crystal	case	method	remark	result
reaction cyclo[CH2CHCHCHCHCH]* → C6H6* + H* on N/Ti-terminated TiN(100)	-	harmonic transition-state theory on RPBE//rev-vdW-DF2	-	log10 of the forward rate constant in s⁻¹ (200 °C) 9.0; log10 of the forward rate constant in s⁻¹ (300 °C) 9.8; log10 of the forward rate constant in s⁻¹ (400 °C) 10.4; log10 of the backward rate constant in s⁻¹ (300 °C, per site at unit coverages) 6.7
loss of one H from SiHOC(CH3)(CHC(CH3)(O))* to form SiOC(CH3)(CHC(CH3)(O))* and H* on Si-terminated CoSi2(111)	-	harmonic transition-state theory on rev-vdW-DF2	this method missed its lab check on barriers	log10 of the forward rate constant in s⁻¹ (200 °C) 2.9; log10 of the forward rate constant in s⁻¹ (300 °C) 4.7; log10 of the forward rate constant in s⁻¹ (400 °C) 6.0; log10 of the backward rate constant in s⁻¹ (300 °C, per site at unit coverages) 5.3
Cl atom transfer from adsorbed SiCl2I to the Si-terminated C54-TiSi2(111) surface, leaving SiClI*	-	harmonic transition-state theory on r2SCAN+rVV10//rev-vdW-DF2	the same calculation in rev-vdW-DF2 missed its lab check on barriers	log10 of the forward rate constant in s⁻¹ (200 °C) 9.7; log10 of the forward rate constant in s⁻¹ (300 °C) 10.2; log10 of the forward rate constant in s⁻¹ (400 °C) 10.6; log10 of the backward rate constant in s⁻¹ (300 °C, per site at unit coverages) 10.7
reaction Al(N(CH3)2)(CH3)* → Al(N(CH3)2)* + CH3* on Mo(111)	-	harmonic transition-state theory on RPBE//rev-vdW-DF2	-	log10 of the forward rate constant in s⁻¹ (200 °C) 10.6; log10 of the forward rate constant in s⁻¹ (300 °C) 11.2; log10 of the forward rate constant in s⁻¹ (400 °C) 11.6; log10 of the backward rate constant in s⁻¹ (300 °C, per site at unit coverages) 10.5
the reaction SiN* → N* + Si* on Si-terminated tetragonal MoSi2(112)	-	harmonic transition-state theory on rev-vdW-DF2	this method missed its lab check on barriers; the surface itself rearranges; the saddle has no imaginary mode on a rigid slab	log10 of the forward rate constant in s⁻¹ (200 °C) 7.0; log10 of the forward rate constant in s⁻¹ (300 °C) 8.1; log10 of the forward rate constant in s⁻¹ (400 °C) 8.8; log10 of the backward rate constant in s⁻¹ (300 °C, per site at unit coverages) 8.3
reaction Co(acac)* → Co* + acac* on Al/Co-terminated CoAl(110)	acac: acetylacetonate	harmonic transition-state theory on rev-vdW-DF2	this method missed its lab check on barriers; the program warned about an electronic state; DFT didn't follow the whole path	log10 of the forward rate constant in s⁻¹ (200 °C) 3.3; log10 of the forward rate constant in s⁻¹ (300 °C) 5.2; log10 of the forward rate constant in s⁻¹ (400 °C) 6.4; log10 of the backward rate constant in s⁻¹ (300 °C, per site at unit coverages) 5.7
the reaction SiH3OC(CF3)(CHC(CF3)(O))* → SiH2OC(CF3)(CHC(CF3)(O))* + H* on Cu(111)	-	harmonic transition-state theory on rev-vdW-DF2	this method missed its lab check on barriers; it probably has a faster way to split	log10 of the forward rate constant in s⁻¹ (200 °C) 11.6; log10 of the forward rate constant in s⁻¹ (300 °C) 11.7; log10 of the forward rate constant in s⁻¹ (400 °C) 11.8; log10 of the backward rate constant in s⁻¹ (300 °C, per site at unit coverages) 8.0; log10 of the reaction probability per collision from the gas (300 °C) -0.4
the reaction CH2C(O)CHC(CH2)O* → CH2C(O)CHC(CH)O* + H* on Rh(111) precovered with 4.0 N per nm²	1.01 nm² cell	harmonic transition-state theory on optB88-vdW//rev-vdW-DF2	the same calculation in rev-vdW-DF2 missed its lab check on clean surfaces' barriers	log10 of the forward rate constant in s⁻¹ (200 °C) 0.9; log10 of the forward rate constant in s⁻¹ (300 °C) 3.2; log10 of the forward rate constant in s⁻¹ (400 °C) 4.8; log10 of the backward rate constant in s⁻¹ (300 °C, per site at unit coverages) 9.8
SiH3CH2CHCH2* → SiH2CH2CHCH2* + H* on Ni/Si-terminated NiSi(111)	-	harmonic transition-state theory on optB88-vdW//rev-vdW-DF2	the same calculation in rev-vdW-DF2 missed its lab check on barriers	log10 of the forward rate constant in s⁻¹ (200 °C) 8.5; log10 of the forward rate constant in s⁻¹ (300 °C) 9.0; log10 of the forward rate constant in s⁻¹ (400 °C) 9.4; log10 of the backward rate constant in s⁻¹ (300 °C, per site at unit coverages) 2.2; log10 of the reaction probability per collision from the gas (300 °C) 0.0
Ta(NH2)* → Ta(NH)* + H* on the N-terminated ε-TaN(10-11) surface	-	harmonic transition-state theory on r2SCAN+rVV10//rev-vdW-DF2	the same calculation in rev-vdW-DF2 missed its lab check on barriers	log10 of the forward rate constant in s⁻¹ (200 °C) 4.1; log10 of the forward rate constant in s⁻¹ (300 °C) 5.8; log10 of the forward rate constant in s⁻¹ (400 °C) 6.9; log10 of the backward rate constant in s⁻¹ (300 °C, per site at unit coverages) -3.9
reaction Sc(cyclo[CCHCHCHCH])* → Sc* + cyclo[CCHCHCHCH]* on Al/Sc-terminated Al3Sc(111) precovered with 10.3 N per nm²	surface cell area 1.16 nm²	harmonic transition-state theory on RPBE//rev-vdW-DF2	the surface itself rearranges; the layer rearranges into a higher form than its reference, and a lower one may exist; the barrier may be far too high, as the path may not begin at the reactant's lowest pose; the saddle has no imaginary mode on a rigid slab; may include a further rebuilding of the surface	log10 of the forward rate constant in s⁻¹ (200 °C) -1.5; log10 of the forward rate constant in s⁻¹ (300 °C) 1.0; log10 of the forward rate constant in s⁻¹ (400 °C) 2.8
carbon-depositing step CHC* → CH* + C* on the (111) face of iridium	-	harmonic transition-state theory on optB88-vdW//rev-vdW-DF2	the same calculation in rev-vdW-DF2 missed its lab check on barriers	log10 of the forward rate constant in s⁻¹ (200 °C) 5.0; log10 of the forward rate constant in s⁻¹ (300 °C) 6.3; log10 of the forward rate constant in s⁻¹ (400 °C) 7.2; log10 of the backward rate constant in s⁻¹ (300 °C, per site at unit coverages) 0.6
Al(CH3CH(CH2)CH3)2(acac)* → Al(CH3CH(CH2)CH3)2* + acac* on the Al/Rh-terminated RhAl(110) surface	acac: acetylacetonate	harmonic transition-state theory on r2SCAN+rVV10//rev-vdW-DF2	the same calculation in rev-vdW-DF2 missed its lab check on barriers; the barrier may be too low, as DFT didn't follow the whole path; DFT didn't follow the whole path	log10 of the forward rate constant in s⁻¹ (200 °C) 3.1; log10 of the forward rate constant in s⁻¹ (300 °C) 5.4; log10 of the forward rate constant in s⁻¹ (400 °C) 7.0; log10 of the backward rate constant in s⁻¹ (300 °C, per site at unit coverages) 7.4; log10 of the reaction probability per collision from the gas (300 °C) 0.0
elementary step HCO* → CO* + H* on the Si-terminated (011) surface of PtSi (axes b < a < c)	-	harmonic transition-state theory on RPBE//rev-vdW-DF2	-	log10 of the forward rate constant in s⁻¹ (200 °C) 10.3; log10 of the forward rate constant in s⁻¹ (300 °C) 11.1; log10 of the forward rate constant in s⁻¹ (400 °C) 11.6; log10 of the backward rate constant in s⁻¹ (300 °C, per site at unit coverages) 6.5
H atom transfer from adsorbed CH3C(CH3)NCCH3 to the Al-terminated θ-CuAl2(001) surface, leaving CH3C(CH2)NCCH3*	-	harmonic transition-state theory on r2SCAN+rVV10//rev-vdW-DF2	the same calculation in rev-vdW-DF2 missed its lab check on barriers	log10 of the forward rate constant in s⁻¹ (200 °C) 1.6; log10 of the forward rate constant in s⁻¹ (300 °C) 3.5; log10 of the forward rate constant in s⁻¹ (400 °C) 4.9; log10 of the backward rate constant in s⁻¹ (300 °C, per site at unit coverages) 5.0
CH3CHO* → CH3CO* + H* on Ru(0001)	-	harmonic transition-state theory on optB88-vdW//rev-vdW-DF2	the same calculation in rev-vdW-DF2 missed its lab check on barriers	log10 of the forward rate constant in s⁻¹ (200 °C) 12.8; log10 of the forward rate constant in s⁻¹ (300 °C) 12.9; log10 of the forward rate constant in s⁻¹ (400 °C) 13.0; log10 of the backward rate constant in s⁻¹ (300 °C, per site at unit coverages) 6.4; log10 of the reaction probability per collision from the gas (300 °C) 0.0
reaction Al(CH3CH(CH2)CH3)2(CH3)* → Al(CH3CH(CH2)CH3)2* + CH3* on Al-terminated Al3Ti(110)	-	harmonic transition-state theory on RPBE//rev-vdW-DF2	no saddle, as the path falls straight to the products; further bonds break past the saddle; the reactant is unbound in this method, so this means little	log10 of the forward rate constant in s⁻¹ (200 °C) 12.1; log10 of the forward rate constant in s⁻¹ (300 °C) 12.2; log10 of the forward rate constant in s⁻¹ (400 °C) 12.2
CH3CH* → CH3C* + H* on Pt(111)	-	harmonic transition-state theory on RPBE//rev-vdW-DF2	-	log10 of the forward rate constant in s⁻¹ (200 °C) 11.1; log10 of the forward rate constant in s⁻¹ (300 °C) 11.4; log10 of the forward rate constant in s⁻¹ (400 °C) 11.6; log10 of the backward rate constant in s⁻¹ (300 °C, per site at unit coverages) 3.4
elementary step CH2C(CH)CH2* → CH2C(C)CH2* + H* on β-Mo2N(001) (Mo/N termination)	-	harmonic transition-state theory on RPBE//rev-vdW-DF2	the program warned about an electronic state	log10 of the forward rate constant in s⁻¹ (200 °C) 11.6; log10 of the forward rate constant in s⁻¹ (300 °C) 11.8; log10 of the forward rate constant in s⁻¹ (400 °C) 12.0; log10 of the backward rate constant in s⁻¹ (300 °C, per site at unit coverages) 9.2
the reaction SiC* → C* + Si* on Si-terminated NbSi2(10-12)	-	harmonic transition-state theory on rev-vdW-DF2	this method missed its lab check on barriers	log10 of the forward rate constant in s⁻¹ (200 °C) -1.1; log10 of the forward rate constant in s⁻¹ (300 °C) 1.4; log10 of the forward rate constant in s⁻¹ (400 °C) 3.1; log10 of the backward rate constant in s⁻¹ (300 °C, per site at unit coverages) 8.9
reaction Al(C2H5)2(EtCp)* → Al(C2H5)2* + (EtCp)* on Al/Ir-terminated IrAl(110)	-	harmonic transition-state theory on optB88-vdW//rev-vdW-DF2	the same calculation in rev-vdW-DF2 missed its lab check on barriers	log10 of the forward rate constant in s⁻¹ (200 °C) 6.5; log10 of the forward rate constant in s⁻¹ (300 °C) 7.8; log10 of the forward rate constant in s⁻¹ (400 °C) 8.6; log10 of the backward rate constant in s⁻¹ (300 °C, per site at unit coverages) 6.8; log10 of the reaction probability per collision from the gas (300 °C) 0.0
CNC(CH3)NC* → CNC(CH2)NC* + H* on Co/Si-terminated CoSi(100)	-	harmonic transition-state theory on optB88-vdW//rev-vdW-DF2	the same calculation in rev-vdW-DF2 missed its lab check on barriers	log10 of the forward rate constant in s⁻¹ (200 °C) 1.7; log10 of the forward rate constant in s⁻¹ (300 °C) 3.5; log10 of the forward rate constant in s⁻¹ (400 °C) 4.8; log10 of the backward rate constant in s⁻¹ (300 °C, per site at unit coverages) 5.0
reaction HMe-amd* → Me-amd* + H* on Ni-terminated δ-Ni2Si(100) (axes b < a < c)	HMe-amd: N,N'-dimethylacetamidine, Me-amd: N,N'-dimethylacetamidinate	harmonic transition-state theory on r2SCAN+rVV10//rev-vdW-DF2	the same calculation in rev-vdW-DF2 missed its lab check on barriers	log10 of the forward rate constant in s⁻¹ (200 °C) 5.4; log10 of the forward rate constant in s⁻¹ (300 °C) 6.8; log10 of the forward rate constant in s⁻¹ (400 °C) 7.8; log10 of the backward rate constant in s⁻¹ (300 °C, per site at unit coverages) 5.7; log10 of the reaction probability per collision from the gas (300 °C) 0.0
reaction of adsorbed WOCl4 with adsorbed AlH2 to form adsorbed WOCl3 and AlH2Cl on W(110)	-	harmonic transition-state theory on rev-vdW-DF2	this method missed its lab check on barriers; close to its periodic image, so may depend on the cell's size; the barrier may be far too high, as the path may not begin at the reactant's lowest pose; only an estimate, as no saddle converged	log10 of the forward rate constant in s⁻¹ (200 °C, per site at unit coverages) 6.4; log10 of the forward rate constant in s⁻¹ (300 °C, per site at unit coverages) 7.7; log10 of the forward rate constant in s⁻¹ (400 °C, per site at unit coverages) 8.5; log10 of the backward rate constant in s⁻¹ (300 °C, per site at unit coverages) -3.3